Bis(ethylcyclopentadienyl)ruthenium adsorbed on a full inhibitor layer of (dimethylamino)trimethylsilane (bound by SiMe3(NMe2) + H* → SiC3H9* + C2H7N; 3.9 per nm²) on amorphous Ta2O5 with 4.7 OH per nm² (1.27 nm² cell) was studied in rev-vdW-DF2//r2SCAN+rVV10 (remark: not checked against measurements; crowded by its periodic images; one patch of a glass that a learned potential made; the slab has a lower form), where its molecular E_ads, negative for exothermic adsorption equals -0.75 eV.
Within HSE06-D3(BJ)//r2SCAN+rVV10, H2 adsorbed on amorphous SiO2 with 4.1 OH per nm², carrying the product of O-H* + Ru(EtCp)(dmpd) → O-Ru(EtCp)* + Hdmpd (1.45 nm² cell) (remark: not checked against measurements; one patch of a glass that a learned potential made; the precursor's own reaction is doubtful; the slab has a lower form) is found to have a molecular E_ads, negative for exothermic adsorption of -0.40 eV.
MoOCl4 adsorbed on a full inhibitor layer of acetylacetone (enol) (bound by Hacac → C5H7O2* + ½ H2; 3.4 per nm²), less one molecule per cell, on bare TiN(100) surface (1.78 nm² cell) was studied in r2SCAN+rVV10 (remark: not checked against measurements; its electronic state is in doubt), where its molecular E_ads, negative for exothermic adsorption equals -3.23 eV.
Within optB88-vdW//r2SCAN+rVV10, 1-octanethiol adsorbed on amorphous Si3N4 surface with 4.3 NH2 nm⁻² and 4.3 NH nm⁻² (2.33 nm² cell) (remark: not checked against measurements; one patch of a glass that a learned potential made; the slab has a lower form) is found to have a molecular E_ads, negative for exothermic adsorption of -1.23 eV.
Within HSE06-D3(BJ)//r2SCAN+rVV10, methoxo(methyl)bis(methylcyclopentadienyl)hafnium adsorbed on a full inhibitor layer of (dimethylamino)trimethylsilane (bound by SiMe3(NMe2) + H* → SiC3H9* + C2H7N; 2.5 per nm²), less one molecule per cell, on amorphous HfO2 with 6.7 OH per nm² (1.19 nm² cell) (remark: not checked against measurements; one patch of a glass that a learned potential made) is found to have a molecular E_ads, negative for exothermic adsorption of -1.38 eV.
MoOF4 adsorbed on a full inhibitor layer of bis(dimethylamino)dimethylsilane (bound by SiMe2(NMe2)2 + H* → SiC4H12N* + C2H7N; 1.8 per nm²) on amorphous Al2O3 with 7.2 OH/nm² (1.11 nm² cell) was studied in r2SCAN+rVV10 (remark: not checked against measurements; includes a rearrangement of the surface; one patch of a glass that a learned potential made; the slab has a lower form), where its molecular E_ads, negative for exothermic adsorption equals -1.44 eV.
Tricarbonyl(trimethylenemethane)ruthenium adsorbed on a full inhibitor layer of ethanol (bound by EtOH → C2H5O* + ½ H2; 5.9 per nm²), less one molecule per cell, on Mo(110) (clean surface) (1.54 nm² cell) was studied in r2SCAN+rVV10 (remark: not checked against measurements; it binds more strongly between the inhibitors; the reference layer relaxed to a lower form), where its molecular E_ads, negative for exothermic adsorption equals -0.36 eV.
Within r2SCAN+rVV10, tetrakis(dimethylamido)zirconium adsorbed on a full inhibitor layer of (dimethylamino)trimethylsilane (bound by SiMe3(NMe2) → SiC5H14N* + ½ H2; 2.0 per nm²) on bare W(110) (1.48 nm² cell) (remark: not checked against measurements) is found to have a molecular E_ads, negative for exothermic adsorption of -0.70 eV.
Within HSE06-D3(BJ)//r2SCAN+rVV10, MoCl5 adsorbed on a full inhibitor layer of bis(dimethylamino)dimethylsilane (bound by SiMe2(NMe2)2 + H* → SiC4H12N* + C2H7N; 2.3 per nm²) on hydroxylated m-ZrO2(-111) slab carrying 4.5 bridging OH per nm² (1.33 nm² cell) (remark: not checked against measurements; the reference layer relaxed to a lower form) is found to have a molecular E_ads, negative for exothermic adsorption of -0.53 eV.
HfCl4 adsorbed on a full inhibitor layer of acetylacetone (enol) (bound by Hacac → C5H7O2* + ½ H2; 2.7 per nm²) on Cu(111) (clean surface) (1.48 nm² cell) was studied in r2SCAN+rVV10 (remark: not checked against measurements; the inhibitors move aside, over an unknown barrier), where its molecular E_ads, negative for exothermic adsorption equals -2.15 eV.
Within ωB97M-V//r2SCAN+rVV10, Hf(NO3)4 adsorbed on amorphous MoO3 with 4.1 OH/nm² (model of the native oxide on Mo) (1.46 nm² cell) (remark: not checked against measurements; one patch of a glass that a learned potential made) is found to have a molecular E_ads, negative for exothermic adsorption of -1.11 eV.
Within rev-vdW-DF2//r2SCAN+rVV10, HfCl4 adsorbed on a full inhibitor layer of trimethoxy(propyl)silane (bound by Si(nPr)(OMe)3 → SiC6H15O3* + ½ H2; 1.9 per nm²) on bare Ru(0001) (1.57 nm² cell) (remark: not checked against measurements) is found to have a molecular E_ads, negative for exothermic adsorption of -0.76 eV.
Within rev-vdW-DF2//r2SCAN+rVV10, MoO2Cl2 adsorbed on a full inhibitor layer of (dimethylamino)trimethylsilane (bound by SiMe3(NMe2) → SiC3H9* + C2H6N*; 1.3 per nm²) on bare C54-TiSi2(001) (1.57 nm² cell) (remark: not checked against measurements; the slab has a lower form) is found to have a molecular E_ads, negative for exothermic adsorption of -4.53 eV.
Within RPBE//r2SCAN+rVV10, tricarbonyl(cycloheptatriene)molybdenum adsorbed on Pt(111) (clean surface) (1.07 nm² cell) (remark: not checked against measurements; a lower, reacted state exists; crowded by its periodic images; its electronic state is in doubt; the adsorbed molecule has a nearly broken bond) is found to have a molecular E_ads, negative for exothermic adsorption of -0.64 eV.
SiHCl3 adsorbed on Si(110) surface with each topmost Si atom capped by one hydrogen atom (1.25 nm² cell) was studied in r2SCAN+rVV10 (remark: not checked against measurements), where its molecular E_ads, negative for exothermic adsorption equals -0.29 eV.
Tetrakis(dimethylamido)hafnium adsorbed on a full inhibitor layer of (dimethylamino)trimethylsilane (bound by SiMe3(NMe2) + H* → SiC3H9* + C2H7N; 2.7 per nm²), less one molecule per cell, on amorphous WO3 with an OH density of 4.1 nm⁻², as a model of native W oxide (1.46 nm² cell) was studied in optB88-vdW//r2SCAN+rVV10 (remark: not checked against measurements; one patch of a glass that a learned potential made), where its molecular E_ads, negative for exothermic adsorption equals -1.04 eV.
SiH2Cl2 adsorbed on unpassivated, adsorbate-free p(2x2) Si0.5Ge0.5(100) with buckled surface dimers (1.22 nm² cell) was studied in HSE06-D3(BJ)//r2SCAN+rVV10 (remark: not checked against measurements; a lower, reacted state exists; one random arrangement of the alloy), where its molecular E_ads, negative for exothermic adsorption equals -0.63 eV.
Within HSE06-D3(BJ)//r2SCAN+rVV10, H2O adsorbed on a full inhibitor layer of (dimethylamino)trimethylsilane (bound by SiMe3(NMe2) + H* → SiC3H9* + C2H7N; 2.8 per nm²) on Cu2O(100) with 5.6 bridging OH per nm² (a model of copper's native oxide) (1.43 nm² cell) (remark: r2SCAN+rVV10 missed its lab check on layers' densities and losses) is found to have a molecular E_ads, negative for exothermic adsorption of -0.07 eV.